First-principles data

rev-vdW-DF2 predicts that CH2NH adsorbed on the Si-terminated (10-11) surface of hexagonal MoSi2 has a ZPE change on adsorption of 0.1 eV, a net Bader charge of the adsorbate of -1.28 e, a Δφ on adsorption at 1.07 nm² per adsorbate of -0.53 eV and a largest harmonic frequency of the adsorbed species of 3373 cm-1.
rev-vdW-DF2 predicts that Al(N(CH3)2)2Cl(ads) on Al3Ta(110) (Al termination) has a ZPE change on adsorption of 0.05 eV, a net Bader charge of the adsorbate of -0.87 e, a Δφ on adsorption at 1.4 nm² per adsorbate of -0.34 eV and a largest harmonic frequency of the adsorbed species of 3009 cm-1.
rev-vdW-DF2 gives SiH2(CH3)2 adsorbed on the Mo(110) surface (remark: some starts fell apart, so it may be short-lived) a ZPE change on adsorption of -0.06 eV, a net Bader charge of the adsorbate of -0.54 e, a Δφ on adsorption at 1.12 nm² per adsorbate of -0.47 eV and a largest harmonic frequency of the adsorbed species of 3018 cm-1.
rev-vdW-DF2 predicts that CH3Cl* on the Ni-terminated δ-Ni2Si(100) surface (axes b < a < c) has a ZPE change on adsorption of 0.03 eV, a net Bader charge of the adsorbate of 0.04 e, a Δφ on adsorption at 1.05 nm² per adsorbate of -0.66 eV and a largest harmonic frequency of the adsorbed species of 3086 cm-1.
rev-vdW-DF2 predicts that 1,3-CHD/Ir(211) (chd: 1,3-cyclohexadiene) has a ZPE change on adsorption of 0.03 eV, a net Bader charge of the adsorbate of -0.03 e, a Δφ on adsorption at 1.09 nm² per adsorbate of -0.94 eV and a largest harmonic frequency of the adsorbed species of 3063 cm-1.
rev-vdW-DF2 predicts that adsorbed AlF3 on Al-terminated Al3Ti(110) has a ZPE change on adsorption of 0.01 eV, a net Bader charge of the adsorbate of -1.15 e, a Δφ on adsorption at 1.4 nm² per adsorbate of 0.52 eV and a largest harmonic frequency of the adsorbed species of 770 cm-1.
rev-vdW-DF2 predicts that CH3CHCHC(CH3)O(ads) on IrAl(110) with Al/Ir termination has a ZPE change on adsorption of 0.04 eV, a net Bader charge of the adsorbate of -0.85 e, a Δφ on adsorption at 1.02 nm² per adsorbate of -0.59 eV and a largest harmonic frequency of the adsorbed species of 3037 cm-1.
rev-vdW-DF2 predicts that AlHF2(ads) on NiAl(110) with Al/Ni termination has a ZPE change on adsorption of 0.03 eV, a net Bader charge of the adsorbate of -0.08 e, a Δφ on adsorption at 0.94 nm² per adsorbate of 0.53 eV and a largest harmonic frequency of the adsorbed species of 1627 cm-1.
rev-vdW-DF2 predicts that ZnCl2 adsorbed on Ni(111) (remark: some starts fell apart, so it may be short-lived) has a ZPE change on adsorption of 0.01 eV, a net Bader charge of the adsorbate of -0.34 e, a Δφ on adsorption at 0.85 nm² per adsorbate of 0.01 eV and a largest harmonic frequency of the adsorbed species of 247 cm-1.
rev-vdW-DF2 predicts that C2H4 adsorbed on the W(110) surface has a ZPE change on adsorption of -0.04 eV, a net Bader charge of the adsorbate of -0.82 e, a Δφ on adsorption at 1.14 nm² per adsorbate of -0.45 eV and a largest harmonic frequency of the adsorbed species of 2984 cm-1.
rev-vdW-DF2 gives CH3N(CH3)CHO adsorbed on the Cu(111) surface a ZPE change on adsorption of 0.03 eV, a net Bader charge of the adsorbate of -0.02 e, a Δφ on adsorption at 0.9 nm² per adsorbate of -1.28 eV and a largest harmonic frequency of the adsorbed species of 3055 cm-1.
rev-vdW-DF2 gives adsorbed (CH3)3CNH2 on Si-terminated Mo3Si(110) a ZPE change on adsorption of 0.07 eV, a net Bader charge of the adsorbate of 0.05 e, a Δφ on adsorption at 1.35 nm² per adsorbate of -0.77 eV and a largest harmonic frequency of the adsorbed species of 3372 cm-1.
rev-vdW-DF2 gives Al(acac)(CH3)2 adsorbed on Ru(10-11) (acac: acetylacetonate) a ZPE change on adsorption of -0.05 eV, a net Bader charge of the adsorbate of -0.39 e, a Δφ on adsorption at 1.59 nm² per adsorbate of -0.64 eV and a largest harmonic frequency of the adsorbed species of 3065 cm-1.
rev-vdW-DF2 gives CH2CCH2 adsorbed on the Co(0001) surface (remark: the program warned about an electronic state) a ZPE change on adsorption of 0.01 eV, a net Bader charge of the adsorbate of -0.58 e, a Δφ on adsorption at 0.85 nm² per adsorbate of -0.54 eV and a largest harmonic frequency of the adsorbed species of 3035 cm-1.
rev-vdW-DF2 predicts that AlHCl2 on Al-terminated gamma-TiAl(110) has a ZPE change on adsorption of 0.03 eV, a net Bader charge of the adsorbate of -1.32 e, a Δφ on adsorption at 1.37 nm² per adsorbate of 0.37 eV and a largest harmonic frequency of the adsorbed species of 1284 cm-1.
rev-vdW-DF2 predicts that C2H2 adsorbed on Mo/N-terminated β-Mo2N(001) has a ZPE change on adsorption of 0.01 eV, a net Bader charge of the adsorbate of -0.97 e, a Δφ on adsorption at 1.08 nm² per adsorbate of 0.03 eV and a largest harmonic frequency of the adsorbed species of 2884 cm-1.
rev-vdW-DF2 gives surface-bound SiH2F2 on PtSi (011) in the b < a < c axis setting, Si-terminated a ZPE change on adsorption of 0.02 eV, a net Bader charge of the adsorbate of -0.05 e, a Δφ on adsorption at 1.58 nm² per adsorbate of 0.19 eV and a largest harmonic frequency of the adsorbed species of 2216 cm-1.
rev-vdW-DF2 gives SiO adsorbed on Ru/Si-terminated CsCl-type RuSi(110) (remark: a pose that displaces a surface atom is lower) a ZPE change on adsorption of 0.04 eV, a net Bader charge of the adsorbate of 0.20 e, a Δφ on adsorption at 0.97 nm² per adsorbate of 1.10 eV and a largest harmonic frequency of the adsorbed species of 1164 cm-1.
rev-vdW-DF2 gives CH3C(CH2)OH on MnP-type RhSi(011), Si-terminated, in the b < a < c axis setting a ZPE change on adsorption of 0 eV, a net Bader charge of the adsorbate of -0.04 e, a Δφ on adsorption at 1.58 nm² per adsorbate of -0.64 eV and a largest harmonic frequency of the adsorbed species of 3093 cm-1.
rev-vdW-DF2 gives SiH4 adsorbed on Si-terminated tetragonal WSi2(112) a ZPE change on adsorption of 0.02 eV, a net Bader charge of the adsorbate of -0.03 e, a Δφ on adsorption at 1.24 nm² per adsorbate of -0.03 eV and a largest harmonic frequency of the adsorbed species of 2175 cm-1.
rev-vdW-DF2 gives SiH3N(CH3)2 adsorbed on Si-terminated ZrSi2(021) (axes c < a < b) a ZPE change on adsorption of 0.01 eV, a net Bader charge of the adsorbate of -0.69 e, a Δφ on adsorption at 0.92 nm² per adsorbate of -1.02 eV and a largest harmonic frequency of the adsorbed species of 3023 cm-1.
rev-vdW-DF2 predicts that atomic F adsorbed on Al-terminated θ-CuAl2(001) has a ZPE change on adsorption of 0.05 eV, a net Bader charge of the adsorbate of -0.91 e, a Δφ on adsorption at 1.46 nm² per adsorbate of 0.32 eV and a largest harmonic frequency of the adsorbed species of 554 cm-1.
rev-vdW-DF2 gives cyclo[C(CH2CH3)(SiH3)CHCHCHCH] adsorbed on Ni/Si-terminated NiSi(010) (axes b < a < c) a ZPE change on adsorption of -0.01 eV, a net Bader charge of the adsorbate of -1.25 e, a Δφ on adsorption at 1.16 nm² per adsorbate of -0.78 eV and a largest harmonic frequency of the adsorbed species of 3101 cm-1.
rev-vdW-DF2 gives Al(CH3)2Br(ads) on Al3Sc(111) with Al/Sc termination (remark: some starts fell apart, so it may be short-lived) a ZPE change on adsorption of 0.01 eV, a net Bader charge of the adsorbate of -0.40 e, a Δφ on adsorption at 1.16 nm² per adsorbate of 0.20 eV and a largest harmonic frequency of the adsorbed species of 3008 cm-1.
rev-vdW-DF2 gives EtCpH adsorbed on Co/Si-terminated CoSi2(110) (EtCpH: 1-ethylcyclopentadiene) a ZPE change on adsorption of 0.01 eV, a net Bader charge of the adsorbate of -2.25 e, a Δφ on adsorption at 1.21 nm² per adsorbate of -0.69 eV and a largest harmonic frequency of the adsorbed species of 3013 cm-1.
rev-vdW-DF2 predicts that Rh(CH2CHCH2)3 adsorbed on the Rh(111) surface has a ZPE change on adsorption of -0.03 eV, a net Bader charge of the adsorbate of 0.27 e, a Δφ on adsorption at 1.57 nm² per adsorbate of -1.58 eV and a largest harmonic frequency of the adsorbed species of 3129 cm-1.
rev-vdW-DF2 gives Al(CH2CHCH2)(CH3)2(ads) on CoAl(110) with Al/Co termination (remark: a bond is so stretched that an adsorbate may be little more than its pieces; some starts fell apart, so it may be short-lived) a ZPE change on adsorption of 0 eV, a net Bader charge of the adsorbate of -0.03 e, a Δφ on adsorption at 0.91 nm² per adsorbate of -0.34 eV and a largest harmonic frequency of the adsorbed species of 3052 cm-1.
rev-vdW-DF2 predicts that HCN(ads) on CoSi(100) with Co/Si termination has a ZPE change on adsorption of 0.06 eV, a net Bader charge of the adsorbate of -0.74 e, a Δφ on adsorption at 1.17 nm² per adsorbate of -0.35 eV and a largest harmonic frequency of the adsorbed species of 3061 cm-1.
rev-vdW-DF2 gives surface-bound Ir(CH2CHCH2)3 on IrSi (011) in the b < a < c axis setting, Si-terminated a ZPE change on adsorption of 0.03 eV, a net Bader charge of the adsorbate of -0.57 e, a Δφ on adsorption at 1.57 nm² per adsorbate of -0.85 eV and a largest harmonic frequency of the adsorbed species of 3126 cm-1.
rev-vdW-DF2 gives CH3CCH adsorbed on Sc/Si-terminated ScSi(010) (axes c < a < b) a ZPE change on adsorption of 0.03 eV, a net Bader charge of the adsorbate of -2.10 e, a Δφ on adsorption at 1.16 nm² per adsorbate of 0.10 eV and a largest harmonic frequency of the adsorbed species of 2946 cm-1.
rev-vdW-DF2 gives N2/C54-TiSi2(131) (Si/Ti-terminated, axis convention a < b < c) a ZPE change on adsorption of 0.06 eV, a net Bader charge of the adsorbate of -0.85 e, a Δφ on adsorption at 1.11 nm² per adsorbate of 0.32 eV and a largest harmonic frequency of the adsorbed species of 1653 cm-1.